| compound | space group | case | functional | remark | result |
|---|---|---|---|---|---|
| TiAgCuAl | P4mm, No. 99 | - | TM | doubtful: it includes the strain energy of another functional's geometry | ΔHf -0.1 eV per atom |
| ZrTaNb4N6 | P3m1, No. 156 | tungsten dopant on a niobium site (site 4 of 4), 1 of 16 replaced | DFT-r2SCAN | - | substitution energy 2.3 eV |
| CrRh5 | P-62m, No. 189 | (10-10) surface plane, 8.0 Å slab | r²SCAN+rVV10 | - | density of states N(E) averaged over approximately EF ± 0.2 eV 1.492 states/eV per atom |
| HfZr2TiSi4O16 | P-4m2, No. 115 | - | HSEsol | doubtful: it includes the strain energy of another functional's geometry | mixing enthalpy with respect to I-4m2 ZrTiSi2O8 and I-4m2 HfZrSi2O8 3.992 meV/atom |
| Hg2ZnSTe2 | I-4m2 | Cl substituting for S, 1 in 5 | MS-B86bl | doubtful: it includes the strain energy of another functional's geometry | substitution energy -0.3 eV |
| MoRh3Al2 | P4/mmm | Fe substituting for Rh (13-fold site), 1 in 12 | DFT-HSE06 | - | substitution energy 2.2 eV |
| HfNb5C4 | C2/m, No. 12 | - | SevenNet-0 (machine-learned potential) | - | Hill shear modulus 85.04 GPa; E_VRH 227.4 GPa; polycrystalline Poisson's ratio ν (Hill average) 0.337; aggregate compressional wave velocity VP 6.369 km s⁻¹; transverse sound velocity vt of the polycrystalline aggregate 3.159 km s⁻¹; Debye temperature from elastic constants 443.7 K |
| Bi2FeAlO6 | R-3, No. 148 | cadmium dopant on an iron site, 1 of 4 replaced | DFT-r2SCAN | not the ground state | cell spin magnetic moment 14 μ_B; max. atomic spin moment ms 3.834 μ_B |
| IrNiSi | P4/nmm, No. 129 | (001) surface plane, 11.9 Å slab | PET-OMat-S (machine-learned potential) | - | surface energy σ 2.2 J m⁻² |
| Sc2Cr2CSi2 | C2/m, No. 12 | - | HISS | - | calculated band gap 0.0 eV |
| Hf2MoPt | P4/mmm, No. 123 | neutral platinum-site vacancy, supercell size: 32 atoms | vdW-DF2 | - | density of states N(E) averaged over approximately EF ± 0.4 eV 0.695 states/eV per atom |
| NbSn2S4Se2 | C2/m | neutral Se vacancy, 27-atom cell | optB88-vdW | - | density of states N(E) averaged over approximately EF ± 0.4 eV 0.310 states/eV per atom |
| Cd2Hg8Se3STe6 | Pm, No. 6 | - | DFT-PBEsol | - | atomic volume 32 Å^3/atom |
| W6Mo | Fmmm, No. 69 | - | r²SCAN+SOC | - | density of states N(E) averaged over approximately EF ± 0.4 eV 0.439 states/eV per atom |
| Au3Cu2Zn3 | P-62m, No. 189 | - | DFT-r2SCAN | doubtful: the k-mesh, or the interpolation on it, may be too coarse | cell length a 7.128 angstrom; c 2.783 angstrom |
| Mg4Pt5Cu | P4/mmm, No. 123 | - | r²SCAN+SOC | - | density of states N(E) averaged over approximately EF ± 0.2 eV 0.256 states/eV per atom |